Computed values

YLiSTe (space group R-3m, no. 166)
functional: r²SCAN+D3(BJ)
lowest zone-center optical phonon frequency (negative if imaginary): 60.62 cm-1
⟨ε_∞⟩: 6.173
directionally averaged long-wavelength refractive index: 2.485
refractive index difference n_e − n_o: -0.028

PdNiAuIn (space group Pmmm, no. 47), (001) biaxial strain, ε = -2%
functional: HSE06 hybrid DFT
calculated band gap: 0.00 eV